Calculated properties

[r2SCAN meta-GGA] Cu4ZrS4 in I-42m: E_form = -0.71 eV/atom